Relaxed structures from a DFT study of a Ga vacancy near the interface of pseudomorphic Al0.25Ga0.75N on GaN(0001)

They can include metastable forms and reference structures, such as a clean host or a free molecule. Learned potentials proposed many of the starting structures, and made any amorphous part.

A periodic cell (Al20Ga139N160, charge +4, net moment 1 μB), relaxed in r2SCAN:
319
Lattice="12.7344 0 0 0 11.0283 0 0 0 25.7721" pbc="T T T"
N 0.013 7.332 0.645
N 0.003 1.832 0.702
N 3.185 1.831 0.658
N 6.369 1.827 0.715
N 9.554 1.825 0.669
N 1.593 4.582 0.688
N 4.774 4.578 0.701
N 7.96 4.582 0.714
N 11.153 4.577 0.697
N 3.177 7.335 0.694
N 6.368 7.339 0.67
N 9.556 7.34 0.715
N 1.596 10.094 0.719
N 4.774 10.094 0.718
N 7.963 10.094 0.715
N 11.146 10.093 0.717
Ga 4.781 6.422 1.349
Ga 11.155 6.421 1.346
Ga 1.599 0.913 1.353
Ga 4.771 0.911 1.355
Ga 7.967 0.909 1.357
Ga 11.14 0.911 1.354
Ga 0.004 3.664 1.363
Ga 3.184 3.658 1.353
Ga 6.369 3.663 1.365
Ga 9.555 3.657 1.352
Ga 1.588 6.419 1.354
Ga 7.956 6.423 1.358
Ga 0.003 9.165 1.354
Ga 3.186 9.173 1.366
Ga 6.37 9.172 1.359
Ga 9.552 9.178 1.371
N 1.595 0.912 3.295
N 4.773 0.912 3.298
N 7.963 0.912 3.3
N 11.145 0.912 3.297
N 0.004 3.669 3.301
N 3.183 3.667 3.294
N 6.367 3.669 3.304
N 9.555 3.667 3.295
N 1.592 6.424 3.294
N 4.776 6.426 3.292
N 7.959 6.427 3.3
N 11.149 6.425 3.291
N 0.002 9.176 3.296
N 3.185 9.178 3.304
N 6.369 9.18 3.301
N 9.553 9.182 3.308
Ga 0.002 1.83 3.942
Ga 3.185 1.831 3.945
Ga 6.369 1.83 3.942
Ga 9.553 1.831 3.944
Ga 1.594 4.588 3.946
Ga 4.776 4.588 3.942
Ga 7.962 4.588 3.941
Ga 11.145 4.588 3.942
Ga 0.002 7.342 3.947
Ga 3.185 7.342 3.945
Ga 6.368 7.344 3.945
Ga 9.554 7.343 3.942
Ga 1.593 10.101 3.941
Ga 4.777 10.102 3.943
Ga 7.96 10.103 3.945
Ga 11.146 10.102 3.942
N 0.002 1.837 5.894
N 3.185 1.837 5.896
N 6.369 1.835 5.893
N 9.552 1.836 5.894
N 1.593 4.593 5.897
N 4.775 4.593 5.895
N 7.961 4.592 5.893
N 11.145 4.593 5.894
N 0.003 7.348 5.898
N 3.184 7.348 5.897
N 6.367 7.348 5.896
N 9.554 7.348 5.894
N 1.593 10.106 5.894
N 4.776 10.106 5.895
N 7.96 10.107 5.896
N 11.146 10.107 5.894
Ga 1.593 0.917 6.525
Ga 4.777 0.917 6.526
Ga 7.96 0.917 6.528
Ga 11.143 0.917 6.526
Ga 0.001 3.674 6.53
Ga 3.185 3.674 6.53
Ga 6.369 3.673 6.527
Ga 9.552 3.674 6.527
Ga 1.593 6.431 6.533
Ga 4.776 6.431 6.53
Ga 7.961 6.429 6.527
Ga 11.144 6.43 6.53
Ga 0.001 9.188 6.529
Ga 3.185 9.188 6.529
Ga 6.369 9.188 6.527
Ga 9.552 9.188 6.526
N 1.592 0.922 8.485
N 4.777 0.923 8.486
N 7.96 0.923 8.488
N 11.143 0.923 8.486
N 0.002 3.679 8.495
N 3.183 3.679 8.493
N 6.369 3.678 8.489
N 9.551 3.679 8.486
N 1.592 6.436 8.498
N 4.775 6.436 8.492
N 7.96 6.434 8.487
N 11.144 6.436 8.491
N 0 9.192 8.492
N 3.185 9.192 8.494
N 6.368 9.193 8.486
N 9.551 9.192 8.488
Ga 0 1.837 9.109
Ga 3.185 1.838 9.107
Ga 6.369 1.84 9.113
Ga 9.551 1.842 9.111
Ga 1.593 4.598 9.116
Ga 4.779 4.597 9.108
Ga 7.961 4.598 9.113
Ga 11.139 4.597 9.109
Ga 3.186 7.354 9.114
Ga 6.371 7.356 9.107
Ga 9.55 7.355 9.11
Ga 12.733 7.355 9.113
Ga 1.591 10.116 9.108
Ga 4.781 10.115 9.108
Ga 7.959 10.114 9.11
Ga 11.141 10.115 9.108
N 0 1.84 11.08
N 3.184 1.842 11.075
N 6.367 1.845 11.084
N 9.551 1.848 11.079
N 1.594 4.606 11.102
N 4.778 4.601 11.079
N 7.962 4.602 11.085
N 11.137 4.601 11.079
N 3.185 7.357 11.099
N 6.37 7.36 11.074
N 9.55 7.357 11.08
N 12.733 7.359 11.094
N 1.589 10.124 11.08
N 4.782 10.123 11.078
N 7.957 10.119 11.078
N 11.14 10.123 11.078
Ga 1.593 0.933 11.701
Ga 4.777 0.93 11.701
Ga 7.961 0.928 11.699
Ga 11.139 0.931 11.7
Ga 3.195 3.674 11.684
Ga 6.371 3.682 11.693
Ga 9.549 3.682 11.706
Ga 12.723 3.676 11.675
Ga 1.589 6.447 11.692
Ga 4.79 6.435 11.686
Ga 7.958 6.439 11.698
Ga 11.132 6.434 11.692
Ga 3.187 9.213 11.671
Ga 6.37 9.198 11.695
Ga 9.548 9.199 11.684
Ga 12.73 9.21 11.684
N 12.724 3.678 13.649
N 3.188 9.224 13.642
N 1.621 0.957 13.691
N 4.743 0.956 13.685
N 7.99 0.95 13.676
N 11.114 0.957 13.685
N 3.193 3.643 13.673
N 6.364 3.69 13.665
N 9.556 3.657 13.692
N 4.821 6.449 13.677
N 11.16 6.448 13.681
N 1.561 6.471 13.747
N 7.928 6.457 13.678
N 6.366 9.166 13.675
N 9.549 9.202 13.65
N 12.727 9.185 13.666
Ga 1.593 4.56 14.186
Ga 3.238 7.398 14.193
Al 12.686 7.395 14.201
Al 3.186 1.847 14.271
Ga 6.373 1.85 14.273
Ga 12.731 1.849 14.284
Al 9.546 1.852 14.264
Ga 4.775 4.595 14.276
Ga 7.96 4.604 14.278
Ga 11.146 4.596 14.287
Al 6.38 7.367 14.254
Ga 9.539 7.366 14.262
Ga 1.588 10.128 14.255
Ga 4.788 10.134 14.265
Ga 7.958 10.124 14.266
Ga 11.129 10.133 14.262
N 3.17 1.876 16.204
N 6.366 1.889 16.247
N 9.55 1.855 16.171
N 1.567 4.608 16.218
N 3.21 7.419 16.233
N 6.366 7.364 16.166
N 9.552 7.398 16.241
N 12.702 7.391 16.152
N 1.62 10.103 16.236
N 4.743 10.116 16.244
N 7.988 10.105 16.241
N 11.108 10.118 16.242
N 0.014 1.915 16.288
N 4.769 4.578 16.29
N 7.926 4.581 16.259
N 11.219 4.573 16.306
Ga 1.594 6.477 16.302
Ga 1.595 0.923 16.834
Ga 4.775 0.947 16.824
Ga 7.963 0.935 16.831
Ga 11.132 0.951 16.819
Ga 3.133 3.699 16.836
Al 6.359 3.68 16.84
Ga 9.557 3.676 16.838
Ga 4.797 6.444 16.804
Ga 7.954 6.442 16.815
Ga 11.13 6.441 16.808
Al 3.185 9.225 16.804
Ga 6.369 9.203 16.822
Al 9.546 9.207 16.818
Ga 12.725 9.227 16.804
Al 0.07 3.707 16.856
N 6.306 3.692 18.744
N 3.177 9.211 18.712
N 9.551 9.199 18.724
N 1.619 0.891 18.8
N 4.72 0.988 18.793
N 7.99 0.961 18.798
N 11.121 0.986 18.79
N 9.605 3.657 18.808
N 4.819 6.445 18.781
N 7.924 6.442 18.782
N 11.164 6.443 18.777
N 6.359 9.161 18.794
N 12.723 9.182 18.776
N 0.354 3.734 18.896
N 2.851 3.684 18.956
Ga 0.029 1.758 19.445
Al 3.137 1.766 19.444
Ga 6.368 1.857 19.419
Al 9.548 1.856 19.414
Ga 7.952 4.591 19.411
Al 6.417 7.364 19.402
Ga 9.486 7.373 19.405
Ga 1.589 10.087 19.431
Ga 7.96 10.128 19.408
Ga 4.809 10.17 19.408
Ga 11.09 10.17 19.405
N 1.589 4.153 19.544
Ga 4.752 4.623 19.456
Ga 11.169 4.629 19.456
Ga 3.521 7.564 19.506
Al 12.368 7.569 19.517
N 1.558 4.389 20.964
N 3.183 1.782 21.3
N 9.551 1.822 21.292
N 6.364 7.336 21.28
N 12.731 7.329 21.271
N 3.191 7.371 21.338
N 9.556 7.373 21.349
N 4.74 10.068 21.349
N 11.111 10.065 21.349
N 12.73 1.817 21.362
N 6.364 1.859 21.362
N 4.803 4.56 21.366
N 7.925 4.562 21.354
N 11.177 4.561 21.364
N 1.623 10.062 21.364
N 7.992 10.076 21.355
Ga 3.229 3.594 21.947
Al 12.69 3.603 21.926
Ga 1.586 6.446 21.892
Ga 1.598 0.889 22.013
Ga 4.79 0.894 22
Ga 7.965 0.906 21.988
Ga 11.111 0.895 22
Al 6.381 3.65 21.987
Ga 9.533 3.641 21.99
Ga 4.821 6.406 22.016
Ga 7.952 6.418 21.99
Ga 11.116 6.404 22.015
Ga -0.001 9.203 22.016
Al 3.184 9.206 22.008
Ga 6.376 9.169 21.987
Al 9.543 9.176 21.985
N 0.023 3.663 23.794
N 1.559 6.404 23.82
N 1.627 0.913 23.933
N 4.742 0.92 23.928
N 7.996 0.924 23.925
N 11.11 0.921 23.928
N 3.17 3.621 23.87
N 9.556 3.621 23.921
N 6.368 3.661 23.86
N 4.813 6.437 23.927
N 7.926 6.439 23.922
N 11.177 6.435 23.924
N 0.003 9.127 23.928
N 6.368 9.134 23.922
N 3.184 9.167 23.866
N 9.554 9.174 23.86
Ga 0.003 1.826 24.542
Ga 1.589 4.565 24.532
Ga 4.782 4.57 24.544
Ga 11.155 4.568 24.538
Al 0.003 7.325 24.536
Ga 3.185 7.332 24.536
Al 3.185 1.816 24.55
Ga 6.373 1.827 24.555
Al 9.55 1.821 24.56
Ga 7.957 4.578 24.554
Al 6.375 7.342 24.563
Ga 9.546 7.348 24.558
Ga 1.599 10.085 24.568
Ga 4.779 10.088 24.561
Ga 7.965 10.094 24.553
Ga 11.133 10.088 24.562

A periodic cell (Al20Ga139N160, charge +3), relaxed in r2SCAN:
319
Lattice="12.7344 0 0 0 11.0283 0 0 0 25.7721" pbc="T T T"
N 0.012 7.33 0.642
N 0.002 1.831 0.701
N 3.184 1.829 0.657
N 6.368 1.826 0.713
N 9.552 1.824 0.667
N 1.592 4.58 0.689
N 4.773 4.577 0.698
N 7.959 4.58 0.711
N 11.152 4.576 0.695
N 3.176 7.333 0.69
N 6.367 7.338 0.667
N 9.555 7.339 0.713
N 1.595 10.092 0.718
N 4.773 10.092 0.716
N 7.962 10.093 0.713
N 11.145 10.092 0.715
Ga 1.598 0.912 1.345
Ga 4.769 0.91 1.347
Ga 11.14 0.91 1.347
Ga 3.183 3.656 1.345
Ga 9.554 3.656 1.345
Ga 1.588 6.418 1.347
Ga 4.778 6.42 1.34
Ga 11.155 6.419 1.338
Ga 0.002 9.162 1.346
Ga 7.966 0.909 1.35
Ga 0.003 3.663 1.356
Ga 6.367 3.663 1.357
Ga 7.955 6.422 1.35
Ga 3.184 9.17 1.358
Ga 6.369 9.17 1.353
Ga 9.551 9.177 1.364
N 1.594 0.911 3.292
N 4.773 0.911 3.295
N 7.962 0.912 3.297
N 11.144 0.911 3.294
N 0.003 3.668 3.299
N 3.183 3.666 3.292
N 6.367 3.668 3.301
N 9.554 3.667 3.293
N 1.591 6.423 3.292
N 4.776 6.425 3.289
N 7.958 6.426 3.296
N 11.148 6.425 3.288
N 0.001 9.175 3.293
N 3.184 9.177 3.301
N 6.368 9.179 3.299
N 9.552 9.181 3.305
Ga 0.002 1.829 3.937
Ga 3.184 1.83 3.94
Ga 6.368 1.829 3.937
Ga 9.553 1.83 3.94
Ga 1.594 4.587 3.94
Ga 4.775 4.588 3.937
Ga 7.961 4.587 3.936
Ga 11.144 4.588 3.937
Ga 0.001 7.342 3.942
Ga 3.184 7.341 3.939
Ga 6.367 7.343 3.94
Ga 9.554 7.342 3.937
Ga 1.592 10.1 3.935
Ga 4.776 10.101 3.938
Ga 7.959 10.102 3.94
Ga 11.146 10.101 3.937
N 0.001 1.836 5.891
N 3.184 1.836 5.893
N 6.368 1.835 5.891
N 9.552 1.835 5.892
N 1.593 4.593 5.894
N 4.775 4.592 5.892
N 7.96 4.591 5.89
N 11.144 4.592 5.891
N 0.002 7.348 5.895
N 3.184 7.348 5.893
N 6.367 7.348 5.893
N 9.553 7.348 5.891
N 1.592 10.105 5.891
N 4.775 10.106 5.892
N 7.96 10.107 5.893
N 11.145 10.106 5.892
Ga 1.592 0.916 6.523
Ga 4.777 0.917 6.524
Ga 7.96 0.917 6.526
Ga 11.143 0.917 6.524
Ga 0.001 3.674 6.527
Ga 3.184 3.674 6.527
Ga 6.369 3.673 6.524
Ga 9.551 3.673 6.525
Ga 1.593 6.43 6.53
Ga 4.776 6.43 6.527
Ga 7.96 6.429 6.524
Ga 11.143 6.43 6.527
Ga 0.001 9.188 6.527
Ga 3.184 9.187 6.527
Ga 6.368 9.188 6.525
Ga 9.552 9.187 6.525
N 1.592 0.922 8.483
N 4.777 0.923 8.484
N 7.959 0.923 8.486
N 11.143 0.923 8.484
N 0.001 3.679 8.491
N 3.183 3.679 8.489
N 6.369 3.678 8.487
N 9.551 3.679 8.485
N 1.592 6.436 8.493
N 4.775 6.436 8.489
N 7.96 6.434 8.485
N 11.143 6.436 8.489
N 0 9.192 8.489
N 3.184 9.192 8.492
N 6.368 9.193 8.484
N 9.551 9.193 8.487
Ga 0 1.838 9.111
Ga 3.184 1.838 9.108
Ga 6.368 1.84 9.114
Ga 9.551 1.842 9.113
Ga 1.593 4.598 9.116
Ga 4.778 4.597 9.109
Ga 7.961 4.598 9.114
Ga 11.139 4.598 9.11
Ga -0.001 7.355 9.113
Ga 3.185 7.354 9.115
Ga 6.37 7.356 9.108
Ga 9.55 7.355 9.111
Ga 1.591 10.116 9.111
Ga 4.78 10.115 9.11
Ga 7.959 10.114 9.111
Ga 11.141 10.115 9.11
N 0.001 1.841 11.079
N 3.183 1.843 11.073
N 6.367 1.845 11.083
N 9.552 1.848 11.078
N 1.594 4.606 11.095
N 4.777 4.602 11.078
N 7.962 4.603 11.083
N 11.138 4.602 11.078
N 3.185 7.358 11.094
N 6.37 7.361 11.074
N 9.55 7.358 11.08
N 12.733 7.36 11.089
N 1.589 10.125 11.08
N 4.781 10.123 11.078
N 7.957 10.12 11.078
N 11.142 10.123 11.078
Ga 1.593 0.935 11.708
Ga 4.775 0.932 11.706
Ga 7.961 0.929 11.703
Ga 11.141 0.932 11.706
Ga 3.193 3.676 11.69
Ga 6.37 3.683 11.697
Ga 9.55 3.682 11.709
Ga 12.725 3.678 11.681
Ga 1.589 6.445 11.697
Ga 4.788 6.436 11.692
Ga 7.958 6.44 11.702
Ga 11.135 6.435 11.697
Ga 3.187 9.211 11.678
Ga 6.369 9.199 11.7
Ga 9.549 9.2 11.689
Ga 12.731 9.209 11.691
N 12.726 3.681 13.649
N 3.187 9.221 13.645
N 1.622 0.959 13.692
N 4.741 0.957 13.686
N 7.99 0.952 13.677
N 11.116 0.958 13.685
N 3.192 3.646 13.671
N 6.364 3.691 13.664
N 9.556 3.657 13.69
N 1.561 6.469 13.729
N 4.818 6.452 13.678
N 7.928 6.459 13.678
N 11.163 6.452 13.681
N 6.366 9.168 13.675
N 9.55 9.204 13.651
N 12.729 9.183 13.669
Ga 1.593 4.565 14.207
Ga 3.228 7.393 14.207
Al 12.695 7.39 14.213
Al 3.185 1.853 14.283
Ga 6.371 1.851 14.28
Al 9.548 1.853 14.27
Ga 12.732 1.854 14.296
Ga 4.772 4.596 14.287
Ga 7.959 4.605 14.283
Ga 11.148 4.597 14.294
Al 6.377 7.368 14.26
Ga 9.541 7.368 14.268
Ga 1.589 10.131 14.265
Ga 4.786 10.134 14.274
Ga 7.958 10.126 14.274
Ga 11.132 10.134 14.271
N 3.171 1.884 16.206
N 6.365 1.889 16.249
N 9.552 1.856 16.174
N 1.567 4.605 16.222
N 3.205 7.417 16.238
N 6.366 7.367 16.167
N 9.552 7.402 16.241
N 12.709 7.388 16.159
N 1.621 10.106 16.239
N 4.741 10.117 16.247
N 7.988 10.107 16.244
N 11.111 10.119 16.245
N 0.014 1.921 16.288
N 4.771 4.58 16.284
N 7.926 4.583 16.259
N 11.214 4.578 16.296
Ga 1.594 6.467 16.369
Ga 1.597 0.931 16.847
Ga 7.964 0.938 16.839
Ga 4.768 0.952 16.837
Ga 11.138 0.955 16.835
Al 6.357 3.683 16.846
Ga 9.558 3.678 16.846
Ga 4.798 6.442 16.814
Ga 7.954 6.444 16.822
Ga 11.13 6.441 16.817
Al 3.184 9.225 16.814
Ga 6.368 9.205 16.831
Al 9.547 9.21 16.828
Ga 12.728 9.227 16.815
Al 0.063 3.715 16.887
Ga 3.134 3.706 16.886
N 6.308 3.695 18.745
N 3.174 9.202 18.717
N 9.554 9.202 18.729
N 1.62 0.89 18.805
N 4.71 0.992 18.802
N 7.992 0.962 18.802
N 11.134 0.99 18.8
N 9.607 3.659 18.81
N 4.821 6.445 18.783
N 7.925 6.445 18.785
N 11.163 6.446 18.779
N 6.357 9.164 18.799
N 12.728 9.173 18.781
N 0.308 3.739 18.884
N 2.892 3.692 18.945
Ga 0.051 1.817 19.446
Al 3.12 1.805 19.449
Ga 6.363 1.859 19.419
Al 9.556 1.857 19.415
Ga 4.716 4.607 19.443
Ga 7.953 4.59 19.411
Ga 11.21 4.613 19.442
Al 6.41 7.361 19.405
Ga 9.496 7.371 19.408
Ga 1.59 10.094 19.434
Ga 7.961 10.128 19.411
Ga 4.798 10.17 19.413
Ga 11.102 10.172 19.411
N 1.593 4.44 19.461
Ga 3.495 7.539 19.505
Al 12.398 7.545 19.514
N 1.56 4.452 21.038
N 3.18 1.782 21.309
N 9.552 1.821 21.294
N -0.001 7.327 21.275
N 6.363 7.335 21.283
N 3.184 7.365 21.342
N 12.732 1.818 21.372
N 6.363 1.857 21.364
N 4.798 4.557 21.364
N 7.925 4.561 21.356
N 11.182 4.558 21.361
N 9.555 7.372 21.352
N 1.623 10.059 21.368
N 4.737 10.065 21.354
N 7.991 10.076 21.358
N 11.113 10.064 21.354
Ga 3.195 3.608 21.93
Al 12.719 3.613 21.915
Ga 1.584 6.368 21.863
Ga 1.596 0.888 22.009
Ga 4.78 0.896 21.995
Ga 7.965 0.908 21.985
Ga 11.121 0.897 21.994
Ga 9.542 3.644 21.982
Al 6.373 3.652 21.98
Ga 4.811 6.401 22.006
Ga 7.951 6.416 21.986
Ga 11.123 6.4 22.005
Ga 0.003 9.187 22.01
Al 3.178 9.192 22.003
Ga 6.372 9.168 21.984
Al 9.545 9.175 21.982
N 0.021 3.662 23.798
N 1.558 6.403 23.819
N 1.627 0.91 23.935
N 4.742 0.918 23.93
N 7.995 0.923 23.925
N 11.109 0.919 23.929
N 3.169 3.619 23.872
N 9.555 3.619 23.92
N 6.367 3.659 23.858
N 4.811 6.435 23.924
N 7.925 6.438 23.922
N 11.176 6.434 23.921
N 0.002 9.125 23.928
N 6.367 9.133 23.922
N 3.182 9.165 23.866
N 9.553 9.173 23.86
Ga 0.002 1.828 24.534
Al 3.183 1.819 24.543
Ga 6.37 1.826 24.548
Ga 1.589 4.568 24.526
Ga 4.776 4.567 24.533
Ga 7.956 4.576 24.546
Ga 11.157 4.566 24.529
Al 0.009 7.32 24.525
Ga 3.175 7.326 24.523
Ga 7.964 10.092 24.547
Al 9.55 1.821 24.553
Al 6.372 7.339 24.556
Ga 9.548 7.344 24.55
Ga 1.598 10.084 24.56
Ga 4.775 10.086 24.553
Ga 11.135 10.087 24.554

A periodic cell (Al20Ga139N160, charge +1, net moment 4 μB), relaxed in r2SCAN:
319
Lattice="12.7344 0 0 0 11.0283 0 0 0 25.7721" pbc="T T T"
N 3.18 1.827 0.669
N 6.365 1.831 0.712
N 9.548 1.831 0.667
N 12.731 1.83 0.718
N 1.587 4.585 0.707
N 4.777 4.587 0.716
N 7.956 4.586 0.714
N 11.141 4.588 0.718
N 3.181 7.346 0.717
N 6.364 7.344 0.668
N 9.548 7.346 0.714
N 12.729 7.345 0.672
N 1.59 10.1 0.714
N 4.77 10.098 0.713
N 7.957 10.1 0.713
N 11.137 10.101 0.715
Ga 1.595 0.913 1.345
Ga 4.768 0.913 1.341
Ga 7.96 0.914 1.341
Ga 11.133 0.914 1.345
Ga 3.181 3.661 1.338
Ga 9.547 3.662 1.345
Ga 1.583 6.426 1.341
Ga 4.779 6.428 1.344
Ga 7.95 6.428 1.343
Ga 11.143 6.429 1.347
Ga 6.364 9.176 1.341
Ga 12.73 9.178 1.345
Ga -0.001 3.669 1.353
Ga 6.365 3.667 1.354
Ga 3.181 9.182 1.355
Ga 9.546 9.183 1.355
N 1.59 0.913 3.296
N 4.77 0.913 3.294
N 7.958 0.913 3.294
N 11.137 0.913 3.297
N 3.18 3.667 3.292
N 6.364 3.669 3.302
N 9.547 3.667 3.296
N 12.731 3.669 3.302
N 1.586 6.426 3.294
N 4.774 6.427 3.296
N 7.954 6.427 3.295
N 11.14 6.427 3.298
N 3.179 9.183 3.303
N 6.364 9.181 3.294
N 9.547 9.183 3.303
N 12.73 9.181 3.297
Ga 3.181 1.831 3.935
Ga 6.364 1.83 3.932
Ga 9.547 1.831 3.938
Ga 12.731 1.83 3.934
Ga 1.59 4.588 3.933
Ga 4.771 4.588 3.932
Ga 7.956 4.589 3.934
Ga 11.139 4.588 3.934
Ga 3.179 7.344 3.933
Ga 6.364 7.345 3.936
Ga 9.546 7.344 3.935
Ga 12.731 7.345 3.937
Ga 1.587 10.103 3.935
Ga 4.773 10.102 3.933
Ga 7.954 10.103 3.933
Ga 11.139 10.103 3.935
N 3.18 1.832 5.888
N 6.364 1.831 5.886
N 9.547 1.832 5.89
N 12.73 1.832 5.888
N 1.588 4.589 5.888
N 4.771 4.589 5.886
N 7.956 4.589 5.887
N 11.139 4.589 5.889
N 3.179 7.345 5.887
N 6.363 7.346 5.888
N 9.547 7.346 5.888
N 12.73 7.346 5.89
N 1.587 10.103 5.888
N 4.772 10.103 5.886
N 7.955 10.104 5.887
N 11.139 10.104 5.889
Ga 1.587 0.913 6.522
Ga 4.772 0.913 6.521
Ga 7.954 0.913 6.522
Ga 11.139 0.913 6.523
Ga 3.18 3.67 6.522
Ga 6.363 3.67 6.521
Ga 9.547 3.671 6.523
Ga 12.731 3.67 6.523
Ga 1.588 6.427 6.523
Ga 4.771 6.427 6.521
Ga 7.955 6.427 6.522
Ga 11.138 6.427 6.523
Ga 3.18 9.184 6.521
Ga 6.363 9.185 6.521
Ga 9.546 9.184 6.522
Ga 12.73 9.185 6.523
N 1.586 0.914 8.478
N 4.771 0.914 8.476
N 7.954 0.914 8.477
N 11.138 0.914 8.48
N 3.179 3.671 8.478
N 6.363 3.671 8.478
N 9.547 3.671 8.479
N 12.73 3.671 8.483
N 1.587 6.428 8.48
N 4.771 6.428 8.476
N 7.954 6.428 8.477
N 11.137 6.428 8.48
N 3.179 9.185 8.479
N 6.363 9.186 8.476
N 9.545 9.185 8.48
N 12.729 9.185 8.479
Ga 3.18 1.832 9.106
Ga 6.362 1.832 9.11
Ga 9.545 1.833 9.109
Ga 12.73 1.832 9.112
Ga 1.589 4.59 9.112
Ga 4.771 4.591 9.107
Ga 7.955 4.591 9.11
Ga 11.137 4.59 9.112
Ga 3.18 7.346 9.11
Ga 6.363 7.348 9.107
Ga 9.545 7.346 9.11
Ga 12.73 7.348 9.108
Ga 1.587 10.105 9.109
Ga 4.773 10.105 9.109
Ga 7.952 10.105 9.111
Ga 11.138 10.105 9.11
N 3.18 1.832 11.061
N 6.362 1.831 11.068
N 9.544 1.834 11.066
N 12.729 1.832 11.075
N 1.589 4.592 11.075
N 4.771 4.592 11.065
N 7.957 4.592 11.069
N 11.136 4.592 11.075
N 3.179 7.346 11.07
N 6.363 7.349 11.062
N 9.544 7.346 11.069
N 12.729 7.349 11.067
N 1.585 10.107 11.068
N 4.774 10.107 11.067
N 7.95 10.107 11.069
N 11.138 10.107 11.07
Ga 1.592 0.915 11.698
Ga 4.771 0.915 11.703
Ga 7.953 0.916 11.704
Ga 11.133 0.915 11.7
Ga 3.186 3.667 11.694
Ga 6.363 3.671 11.691
Ga 9.542 3.67 11.701
Ga 12.73 3.672 11.69
Ga 1.586 6.433 11.698
Ga 4.775 6.428 11.698
Ga 7.95 6.43 11.701
Ga 11.135 6.432 11.696
Ga 3.18 9.189 11.688
Ga 6.361 9.184 11.703
Ga 9.542 9.188 11.691
Ga 12.729 9.188 11.698
N 6.364 3.671 13.64
N 3.178 9.192 13.639
N 9.541 9.189 13.642
N 1.619 0.932 13.665
N 4.74 0.933 13.665
N 7.983 0.935 13.668
N 11.103 0.933 13.669
N 3.187 3.632 13.655
N 9.545 3.638 13.67
N 12.73 3.672 13.659
N 4.804 6.446 13.66
N 7.92 6.447 13.665
N 11.162 6.45 13.665
N 1.556 6.451 13.671
N 6.36 9.151 13.666
N 12.727 9.156 13.664
Ga 1.612 4.587 14.245
Al 12.72 7.357 14.247
Al 3.183 1.834 14.269
Ga 6.359 1.835 14.283
Al 9.54 1.834 14.267
Ga 12.73 1.819 14.254
Ga 4.775 4.59 14.282
Ga 7.947 4.592 14.279
Ga 11.127 4.599 14.255
Al 6.361 7.35 14.265
Ga 3.193 7.356 14.257
Ga 9.535 7.353 14.274
Ga 1.588 10.105 14.276
Ga 4.771 10.109 14.282
Ga 7.948 10.108 14.279
Ga 11.131 10.104 14.274
N 3.174 1.833 16.155
N 9.543 1.838 16.165
N 6.357 1.87 16.241
N 12.731 1.869 16.248
N 1.573 4.577 16.225
N 4.805 4.576 16.228
N 7.928 4.573 16.238
N 6.36 7.349 16.161
N 3.187 7.388 16.227
N 9.539 7.388 16.235
N 12.714 7.359 16.151
N 1.613 10.088 16.24
N 4.734 10.085 16.241
N 7.979 10.09 16.238
N 11.101 10.092 16.237
N 11.173 4.581 16.256
Al 0.013 3.681 16.648
Ga 1.584 6.447 16.709
Ga 1.612 0.919 16.84
Ga 7.949 0.919 16.843
Ga 11.118 0.919 16.836
Al 6.358 3.672 16.844
Ga 9.537 3.662 16.839
Ga 4.783 6.42 16.837
Ga 7.94 6.432 16.837
Ga 11.13 6.451 16.831
Al 3.178 9.187 16.835
Ga 6.357 9.178 16.842
Al 9.535 9.192 16.833
Ga 12.723 9.194 16.834
Ga 4.757 0.92 16.852
Ga 3.196 3.659 16.91
N 6.395 3.668 18.733
N 1.475 6.474 18.745
N 3.155 9.154 18.731
N 9.535 9.191 18.727
N 1.61 0.939 18.799
N 4.738 0.892 18.807
N 7.988 0.936 18.801
N 11.093 0.935 18.793
N 3.3 3.556 18.781
N 9.571 3.638 18.797
N 4.803 6.435 18.796
N 7.912 6.443 18.797
N 11.134 6.463 18.791
N 6.361 9.133 18.8
N 12.71 9.166 18.796
N 0.997 5.274 19.023
Ga 6.348 1.837 19.402
Al 9.538 1.835 19.41
Ga 12.72 1.779 19.423
Al 3.189 1.853 19.409
Ga 4.754 4.556 19.404
Ga 7.942 4.589 19.412
Ga 11.094 4.643 19.44
Ga 3.228 7.339 19.427
Al 6.357 7.338 19.407
Ga 9.502 7.37 19.412
Al 12.635 7.406 19.429
Ga 1.588 10.094 19.414
Ga 4.764 10.083 19.409
Ga 7.944 10.107 19.407
Ga 11.108 10.104 19.412
N 3.188 1.813 21.302
N 9.547 1.831 21.294
N 6.362 7.339 21.295
N 12.727 7.354 21.292
N 6.364 1.865 21.363
N 12.728 1.867 21.355
N 4.825 4.569 21.368
N 7.934 4.569 21.365
N 11.182 4.571 21.358
N 3.175 7.376 21.361
N 9.546 7.383 21.365
N 1.617 10.083 21.365
N 4.737 10.069 21.365
N 7.985 10.081 21.363
N 11.101 10.084 21.364
N 1.577 4.561 21.65
Ga 1.611 0.916 21.98
Ga 4.772 0.903 21.973
Ga 7.955 0.912 21.973
Ga 11.117 0.911 21.981
Ga 3.231 3.636 21.967
Al 12.708 3.646 21.991
Al 6.373 3.664 21.973
Ga 9.539 3.653 21.981
Ga 4.784 6.416 21.98
Ga 7.945 6.428 21.98
Ga 11.144 6.442 21.988
Ga 1.581 6.458 21.988
Al 3.18 9.184 21.976
Ga 6.362 9.168 21.976
Al 9.539 9.184 21.978
Ga 12.727 9.189 21.985
N 1.622 0.93 23.928
N 4.741 0.924 23.928
N 7.993 0.93 23.926
N 11.105 0.93 23.927
N 3.196 3.619 23.939
N 9.552 3.629 23.926
N 6.371 3.666 23.864
N 12.719 3.659 23.877
N 4.806 6.445 23.93
N 7.921 6.444 23.93
N 11.174 6.445 23.929
N 1.551 6.456 23.941
N 6.365 9.139 23.928
N 12.727 9.143 23.93
N 3.178 9.18 23.863
N 9.547 9.181 23.865
Al 3.186 1.824 24.547
Ga 6.365 1.833 24.535
Al 9.546 1.829 24.546
Ga 12.732 1.826 24.547
Ga 1.592 4.58 24.526
Ga 4.784 4.583 24.54
Ga 7.952 4.584 24.539
Ga 11.139 4.586 24.548
Al 6.364 7.344 24.546
Ga 3.185 7.351 24.544
Ga 9.543 7.35 24.54
Ga 1.593 10.097 24.54
Ga 4.77 10.096 24.537
Ga 7.958 10.099 24.537
Ga 11.131 10.098 24.541
Al 12.727 7.348 24.554
